DFT results

We ran SCAN+rVV10 on a thin film exposing the (100) face of ScAlGe (with a thickness of about 8 Å, orientation given in the ordered crystal's own axes) and found that its theoretical Eg is 0.00 eV.
We ran revPBE0 on zinc-blende indium phosphide and found that its theoretical widest band gap in the vicinity of the Fermi level is 2.064 eV and its theoretical electronic gap between occupied and empty levels is 2.064 eV. In experiments on it, the band gap is 1.35 eV (300 K).
We ran DFT-HSE06 on the (110) surface of MgHfPt2Sb2 (space group I-42d) (4.5 Å film) and found that its CBM depth below vacuum is 3.70 eV.
We ran LAK on N substituting for O (N_O) (site 8 of 8) in monoclinic ordered Ta1.5Nb0.5O5 (space group No. 8) (N doping level: 10%) and found that its cell spin magnetic moment is 1 μ_B and its max. atomic spin moment ms is 0.563 μ_B.
We ran DFT-PBEsol on a (100)-oriented tetragonal Pd4Au4Ag surface (space group No. 139) (d_slab = 8.4 Å) and found that its vacuum work function is 5.22 eV.
We ran optB88-vdW on Br substituting for Te (Br_Te) in monoclinic La4SbAs2Te (space group No. 10) (1 out of 4) (remark: doubtful: it includes the strain energy of another functional's geometry) and found that its substitutional energy is -0.30 eV.
When a 2D slab of trigonal Hf2ZrS3Se3 (space group No. 157) (1-layer-thick film) is calculated with DFT-r2SCAN, the CBM effective mass is 0.43 m_0.
We ran DFT-r2SCAN on Si substituting for As (Si_As) (site 2 of 3) in monoclinic Ga2AlAs3 (space group No. 5) (1 out of 24) and found that its lattice parameter a is 12.68 Å, its cell length b is 5.678 Å, its unit cell dimension c is 8.000 Å, its mean dopant–neighbour distance over the 4 closest atoms is 2.395 Å and its change in average atomic volume is -0.054 %.
We ran DFT-PBEsol on a (100)-oriented tetragonal Ti3Au4 surface (space group No. 139) (d_slab = 6.7 Å) and found that its vacuum work function is 4.05 eV.
When trigonal Zr3Ti3SiAs2 (space group No. 157) is calculated with DFT (LDA), the electronic density of states near the Fermi level (within about 0.4 eV) is 0.605 states/eV per atom.
We ran DFT-PBEsol on a (010)-oriented monoclinic Sr2IrGa2 surface (space group No. 12) (d_slab = 6.5 Å) and found that its vacuum work function is 3.30 eV.
We ran r2SCAN+rVV10 on monoclinic SrAgVTe3 (space group No. 11) and found that its electronic density of states near the Fermi level (within about 0.4 eV) is 0.508 states/eV per atom, its spin polarisation of the electronic states near the Fermi level is 75.75 % and its max. atomic spin moment ms is 2.299 μ_B.
When tetragonal Cr2Pd5Pt (space group No. 139) is calculated with DFT (LDA) (remark: not the ground state), the Debye temperature (elastic) is 393.2 K.
When Nb substituting for Sc (Nb_Sc) in rock-salt scandium monosulfide (space group No. 225) (1 out of 16) is calculated with PET-OMat-S (machine-learned potential), the substitutional energy is 2.70 eV.
We ran DFT-r2SCAN on Hf7ZrN6 (space group Pm) and found that its lattice parameter a is 5.503 Å, its cell length b is 3.210 Å and its unit cell dimension c is 10.55 Å.
We ran DFT-r2SCAN on a (11-20)-oriented rhombohedral Co3Ni2 surface (space group No. 166) (d_slab = 3.7 Å) and found that its magnetization M is 1.50 μB/atom.